r2SCAN+rVV10 predicts that the (001) facet of ordered Cs2Te1.5S1.5 (P1) has a specific surface energy of 0.25 J m⁻².

r2SCAN+rVV10 gives the (230) facet of Ag2HgTiS4 (Pmn21) a specific surface energy of 0.40 J m⁻².

DFT (r2SCAN) gives the (012) facet of Al6WO12 (P1) (remark: may be polar) a specific surface energy of 1.71 J m⁻².

r2SCAN+rVV10 gives the (210) surface of alpha-PbF2 (Pnma) a specific surface energy of 0.42 J m⁻².

DFT (r2SCAN) predicts that the (310) facet of Y3MgN (Pm-3m) has a specific surface energy of 1.27 J m⁻².

DFT (r2SCAN) predicts that the (001) surface of GdFeCoNi3 (Amm2) has a specific surface energy of 1.90 J m⁻².

DFT (r2SCAN) gives the (210) facet of YMnFe4 (F-43m) a specific surface energy of 1.76 J m⁻².

DFT (r2SCAN) predicts that the (331) surface of Pt2Al (Fm-3m) has a specific surface energy of 1.90 J m⁻².

r2SCAN+rVV10 gives the (001) facet of Na2LaSbS4 (C2) a specific surface energy of 0.45 J m⁻².

r2SCAN+rVV10 gives the (331) facet of β-MnSe a specific surface energy of 0.74 J m⁻².

DFT (r2SCAN) predicts that the (211) facet of NdBO3 (Pnma) has a specific surface energy of 0.97 J m⁻².

DFT (r2SCAN) predicts that the (100) surface of Ta8MoGa2Sn (C2/c) has a specific surface energy of 2.13 J m⁻².

DFT (r2SCAN) gives the (101) facet of Ca6Al4Sb7As (Pm) a specific surface energy of 0.63 J m⁻².

DFT (r2SCAN) predicts that the (100) facet of Li2CuVS4 (P-42m) has a specific surface energy of 0.28 J m⁻².

DFT (r2SCAN) gives the (110) facet of half-Heusler MgAgAs a specific surface energy of 0.65 J m⁻².

DFT (r2SCAN) predicts that the (110) facet of HfZrPt2Ge2 (P-4m2) has a specific surface energy of 2.05 J m⁻².

DFT (r2SCAN) gives the (112) facet of Rh2Si (Pnma) a specific surface energy of 2.07 J m⁻².

r2SCAN+rVV10 predicts that the (2-1-13) surface of Pt4SnGe3Te4 (R3) (remark: may be polar) has a specific surface energy of 1.15 J m⁻².

DFT (r2SCAN) gives the (20-21) facet of Ta2IrAl3 (P63/mmc) a specific surface energy of 2.25 J m⁻².

DFT (r2SCAN) gives the (010) facet of KTlZnSiTe4 (I222) a specific surface energy of 0.19 J m⁻².

r2SCAN+rVV10 gives the (130) facet of PtTe4 (P4/m) (remark: perhaps lowered by a distortion) a specific surface energy of 0.30 J m⁻².

r2SCAN+rVV10 gives the (001) facet of Ba3ZrS5 (P4/mmm) a specific surface energy of 0.48 J m⁻².

DFT (r2SCAN) predicts that the (110) surface of RbIrNbO6 (P2) has a specific surface energy of 0.71 J m⁻².

DFT (r2SCAN) predicts that the (211) facet of ordered Hf0.5Zr0.5Au2 (P4/mmm) has a specific surface energy of 1.56 J m⁻².